{"compound": "SiOCH-like methylated a-SiO₂ (2.8 Si-CH₃/nm², 1.4 OH/nm²) after MoOF₄ has reacted with surface O-H to give surface O-MoOF₃ and release HF", "system": "reaction MoOF3* + H2 → MoHOF2* + HF, 1.45 nm² cell, gas at 10 Pa", "method": "transition-state theory on ωB97M-V//r2SCAN+rVV10", "remark": "not checked against measurements; one patch of a glass that a learned potential made; the reference surface relaxed to a lower form; the slab may have a lower form", "log10 of the site-normalized net reaction rate in s⁻¹ at 150 °C, with competing channels neglected": -16.2, "log10 of the site-normalized net reaction rate in s⁻¹ at 250 °C, with competing channels neglected": -12.6, "log10 of the site-normalized net reaction rate in s⁻¹ at 350 °C, with competing channels neglected": -10.2, "log10 of the site-normalized net reaction rate in s⁻¹ at 450 °C, with competing channels neglected": -8.5}